* gaseous ZnPh2, name: diphenylzinc: B2GP-PLYP-D3(BJ)//ωB97X-D3(BJ) (remark: not checked against measurements; the ion is at best metastable) adiabatic electron affinity (AEA) -0.05 eV, first VDE of the corresponding monoanion 0.90 eV
* Mo(CH3C(CH2)(CH3)N)((CH3)3CN) adsorbed on Si-terminated hexagonal MoSi2(10-11): rev-vdW-DF2 (remark: this method missed its lab check) formation energy (reference phases: Mo(s), CH4(g), NH3(g), H2(g)) 4.48 eV
* gas-phase reaction RuCp2 + Si(NH2)4 → Ru(NHSi(NH2)3)Cp + CpH, second reactant: a molecular model of an amino group; surface modeled: silicon nitride: PBE0-D3(BJ)//ωB97X-D3(BJ) (remark: not checked against measurements; the new group bends back onto the metal, which a surface may not allow) reaction enthalpy ΔH_r (298 K) 203.9 kJ mol⁻¹
* gas-phase dissociation B(CH2tBu)Cl2 → B(CH2tBu)Cl + Cl: PBE0-D3(BJ)//ωB97X-D3(BJ) (remark: not checked against measurements) BDE(0 K) 5.05 eV
* amorphous InGaZnO4 (cooled at 3 K/ps), O atom (bonded to 2 In and 1 Zn; 3.43 Å from the defect) at interstitial H (charge +1; as a hydroxyl; nearest metals In at 2.6 Å, Zn at 2.6 Å, In at 2.6 Å, Ga at 2.7 Å and Zn at 2.9 Å): LAK on r2SCAN geometries (remark: such values missed their lab check; a learned potential made the glass; includes a lasting rearrangement of the glass) ¹⁷O quadrupole coupling constant (C_Q) 4.31 MHz
* aqueous conversion of [Hf(C4H4O6)(H2O)6]²⁺ (square antiprismatic, singlet, ligand bound by 1 alcohol O and 1 carboxyl O, protonated at alcohol O and carboxyl O) to [Hf(C4H5O6)(OH)(H2O)6]²⁺ (dodecahedral, singlet, ligand bound by 1 carboxyl O, protonated at alcohol O ×2 and carboxyl O), balanced by liquid water; ligand, in any protonation state: L-tartrate: ωB97M-V/SMD//B3LYP-D4 with no outer waters (remark: not checked against measurements) standard ΔG at 25 °C 21.0 kJ mol⁻¹
* bare tungsten(110), HfCl4 adsorbed on a full inhibitor layer of (dimethylamino)dimethyl(octyl)silane (bound by SiMe2(nOct)(NMe2) → SiC11H26N* + CH3*; 1.3 per nm²), supercell area 1.48 nm², p_gas = 10 Pa: transition-state theory on r2SCAN+rVV10 (remark: not checked against measurements; it binds more strongly between the inhibitors; rates may be too high at low temperature; with estimated vibrations) log10 of the equilibrium fractional coverage by the intact molecule at 250 °C, ignoring reactions -8.3
* interstitial H atom near the interface of a Si3N4 layer on Si(001), 0.3 Å into the Si from interface 2, bonded to 1 N at charge +1, bonded to 1 N at charge -1: HISS (remark: one site in one model; shallow levels aren't counted; the H stays a proton, with its electrons on the stack's own atoms) stable charge state at the Si VBM 1 e, q at E_F = E_CBM of Si 0.00 e
* monoclinic (P21/c) ZrO2 with Gd on 6.25% of the cation sites and compensating vacancies on 1.56% of the O sites, clamped to the polar phase's (001) plane at +2% biaxial strain, in its own lowest orientation, one quasi-random Zr30Gd2O63 cell: PBEsol (remark: not checked against measurements; 4f levels left out) calculated band-gap energy (counting any defect levels) 3.6 eV
* tetragonal (P42/nmc) Hf0.5Zr0.5O2 with In on 12.5% of the cation sites and compensating vacancies on 3.12% of the O sites, stress-free, one quasi-random Hf14Zr14In4O62 cell: r2SCAN+rVV10 volume per cation 33.34 Å^3
* single K adatom on a free-standing pristine 1H-MoS2 monolayer: rev-vdW-DF2 on r2SCAN+rVV10 geometries (remark: the same calculation in r2SCAN+rVV10 missed its lab check) adsorption energy at the most stable site, relative to the isolated atom (positive = bound) 1.62 eV, transition-state energy for penetration relative to the free atom 8.74 eV
* amorphous SiO2 surface with an OH density of 4.1 nm⁻², etch step (*O)SiF3 + HCl(g) → *OH + SiClF3(g) (HCl breaking the last Si-O back bond; once the site has reacted with 2 HF), bonded neighbors of one Si in the initial state: F (1.56 Å), F (1.57 Å), F (1.57 Å), O (1.60 Å), lateral cell area 1.45 nm²: transition-state theory on HSE06-D3(BJ)//r2SCAN+rVV10 (remark: r2SCAN+rVV10 missed its lab check on barriers; one patch of a glass that a learned potential made; one site of one small amorphous model; the surface is metastable, as it has a lower form) common logarithm of the reaction frequency per free site in s⁻¹ at 25 °C, gas supplied at 1 Torr -14.6, common logarithm of the reaction frequency per free site in s⁻¹ at 250 °C, gas supplied at 1 Torr -7.5, common logarithm of the reaction frequency per free site in s⁻¹ at 600 °C, gas supplied at 1 Torr -3.6, log10 k (k in s⁻¹) at 25 °C, starting from the adsorbed state -11.0, log10 k (k in s⁻¹) at 250 °C, starting from the adsorbed state -1.3, log10 k (k in s⁻¹) at 600 °C, starting from the adsorbed state 3.8
* single La atom inserted into an amorphous SiCN:H network with 39 at.% H, in the +2 charge state, mean over the most stable site of each cell: r²SCAN (remark: this method missed its lab check; the glass is a bond-switching model) distance between La and the closest atom 2.38 Å
* diamond cubic Si (space group Fd-3m, no. 227), defect pair of an interstitial Fe atom and an interstitial H atom, charge +1, spin 1, about Cs symmetry, nucleus: Fe with 9 Si at 2.30 to 2.83 Å, part of the defect and with the most spin: r2SCAN on HSE06 geometries spin density integrated over the atom's Voronoi cell 2.102 electrons
* electron-attachment-induced cleavage of vapor-phase GaBr2 into neutral GaBr and the atomic bromine anion: PBE0-D3(BJ)//ωB97X-D3(BJ) (remark: not checked against measurements) thermochemical reaction threshold ΔE(0 K) -1.60 eV
* α-Al2O3(0001) (hydroxylated, bridging OH: 15.3 nm⁻²), band of the O-H stretch of hydrogen-bonded OH bonded to two Al (the lower in wavenumber of 2 such; one mode per cell) at the reacting site after the step O-H* + Hf(OMe)4 → O-Hf(OMe)3* + MeOH, cell area 1.4 nm²: rev-vdW-DF2 (remark: such values missed their lab check in r2SCAN+rVV10; the product may have lower forms) harmonic vibrational frequency 3147 cm⁻¹
* a-In-Ga-O (cation ratio In:Ga = 1:1), O atom (neighbours Ga at 1.86 Å (which has 3 O), Ga at 1.94 Å (5 O), In at 2.07 Å (7 O); 3.32 Å from the defect) at an O vacancy (charge 0; the missing O was bonded to 1 In and 2 Ga; nearest metals Ga at 1.6 Å, In at 1.6 Å, Ga at 2.7 Å, Ga at 3.0 Å and In at 3.2 Å): LAK on r2SCAN geometries (remark: such values missed their lab check; a learned potential made the glass) ¹⁷O quadrupole coupling constant (C_Q) 5.08 MHz, asymmetry parameter of the nuclear quadrupole interaction 0.53
* gaseous CrCl⁻, septet, anion of: chromium monochloride: ωB97X-D3(BJ) (remark: a ground state's spin is unsure) Cr-Cl internuclear distance 2.411 Å
* Si–C scission (cluster: Si(CH3)2(OH)-CH3, model for: low-k OSG, etchant: HF, solvent: water), 3 more waters included explicitly, 1 mol dm⁻³ etchant, proceeds dissociatively: B3LYP-D4/C-PCM (remark: this method missed its lab check) Gibbs energy change at 25 °C on going from the structure at the foot of the ωB97M-V barrier to the one at its top 156.1 kJ mol⁻¹
* MoF3 (space group R-3c, no. 167): r2SCAN+rVV10//rev-vdW-DF2 (remark: not checked against measurements; has imaginary modes; open d shells are described poorly without a U) harmonic formation free energy at 200 °C relative to solid Mo and gaseous F2 at 1 bar -2.319 eV/atom, harmonic formation free energy at 300 °C relative to solid Mo and gaseous F2 at 1 bar -2.262 eV/atom, harmonic formation free energy at 400 °C relative to solid Mo and gaseous F2 at 1 bar -2.206 eV/atom
* one Co atom on free-standing graphene with a single C vacancy, at 2% biaxial tension: HSE06+rVV10 on r2SCAN+rVV10 geometries (remark: the same calculation in r2SCAN+rVV10 missed its lab check) adsorption energy at the most stable site, relative to the isolated atom (positive = bound) 6.71 eV, transition-state energy for penetration relative to the free atom -4.41 eV, energy of the lowest-energy site referenced to the adatom on the pristine sheet -6.28 eV, relative energy of the pass-through transition state (zero: adatom on pristine sheet) -3.97 eV
* N_O defect in a-In-Zn-O (In/Zn = 1/3), at an O site with original Zn–O bond lengths of 1.96, 1.96, 2.00 and 2.05 Å: HSE06 (remark: a learned potential made the glass; not checked against measurements, and a related check on crystals missed; one site in one model) (1+/1-) charge transition level above the VBM 1.18 eV
* gas-phase dissociation SiCl3(OMe) → SiCl3 + OCH3: PBE0-D3(BJ)//ωB97X-D3(BJ) (remark: not checked against measurements) BDE(0 K) 4.71 eV
* CHNH adsorbed on Hf/N-terminated HfN(100): rev-vdW-DF2 (remark: the program warned about an electronic state) Bader net charge Q_ads -0.81 e, adsorption-induced work function change at a coverage of one adsorbate per 1.03 nm² -0.03 eV, upper end of the adsorbate's harmonic vibrational spectrum 3278 cm⁻¹
* the Σ7 (321)[-111] symmetric tilt grain boundary in bcc Fe: PBEsol (remark: not checked against measurements; the boundary has opposed moments; the cleaved cell has opposed moments) interfacial work of separation 4.61 J m⁻²
* amorphous mixed oxide of indium, gallium and zinc in the atomic proportions 3:1:2, Zn atom (bonded to 4 O; 3.89 Å from the defect) at an O vacancy holding one H (charge +1; as H on metal; the missing O was bonded to 1 In, 1 Ga and 2 Zn; nearest metals Ga at 1.7 Å, In at 2.2 Å, Zn at 2.9 Å, Zn at 3.0 Å and Zn at 3.0 Å): r²SCAN (remark: not checked against measurements; a learned potential made the glass; includes a lasting rearrangement of the glass; without the cell's charged background, about 0.2 eV higher per unit of positive charge; with the core hole its sign may differ) Zn 1s XPS binding energy shift (initial-state approximation) referenced to the mean of all Zn sites in the defect-free film -0.10 eV, Zn 1s BE shift (initial state only, same atom, defective minus pristine) -0.47 eV
* fluorite CoSi2(110) under a thin melt-quenched Al2O3 layer, film areal density 50×10¹⁴ cm⁻², averaged over 2 structural models, A = 120 Å²: r²SCAN (remark: not checked against measurements; a learned potential made the layer; the bare face reconstructs in this cell) fraction of reflected electrons with conserved in-plane wavevector 0.35, electron interband reflection coefficient 0.51
* intermediate 2 of the Si(OH)3-GeH3 + HF2⁻ reaction in water (Si–Ge scission, cluster model of SiGe), 3 further explicit waters, etchant at 1 mol/L, associative path; at this point: with the bond broken and a new group on the center: B3LYP-D4/C-PCM Si–Ge distance to the leaving group 4.419 Å, d(Si–F) of the new bond 1.608 Å, angle of the new bond relative to the bond to the leaving group 111 deg
* Mo substituting for Ti in amorphous Ti35Al15N50, avg. over sites: PBEsol on r2SCAN geometries (remark: not checked against measurements; a learned potential made the glass; some hops differ from the host atom's; sites were chosen for an easy hop of the host's atom) binding energy to a neighboring Ti vacancy (positive = attractive) -0.09 eV
* amorphous HfO2 surface with an OH density of 6.7 nm⁻², reaction [C6H5S]* + HfCp(NMe2)3 → NMe2* + [C6H5S]Hf(C5H5)(NMe2)2 (HfCp(NMe2)3 = (cyclopentadienyl)tris(dimethylamido)hafnium) at a full inhibitor layer of benzenethiol (bound by PhSH + OH* → C6H5S* + H2O; 4.2 per nm²), less one molecule per cell,, supercell area 1.19 nm², p_gas = 10 Pa: transition-state theory on ωB97M-V//r2SCAN+rVV10 (remark: not checked against measurements; from a constrained structure, not a true saddle; one patch of a glass that a learned potential made; with estimated vibrations) log10(k/s⁻¹) from the adsorbed state at 250 °C -6.4
* SiMe3(OEt) adsorbed on bare β-Mo2N(001), coverage 0.69 × 10¹⁴ cm⁻², molecular state: r2SCAN+rVV10 (remark: the surface is metastable, as it has a lower form) sum of the net atomic Bader charges over the adsorbate -0.11 e, adsorption-induced work function change -0.86 eV
* one Sc atom filling a single Co vacancy 0.7 Å beneath the Si-terminated (111) facet of CoSi2, relaxed Sc position: off-site: BEEF-vdW on rescaled rev-vdW-DF2 geometries (remark: the same calculation in rev-vdW-DF2 missed its lab check on pure metals; the thin clean slab is slightly more stable with its upper planes slid; metastable, as a structure with a displaced host atom lies lower; reference state: a host atom moved far off its site) energy of segregation from the corresponding site 3.8 Å deep to this site (negative if favorable) -1.21 eV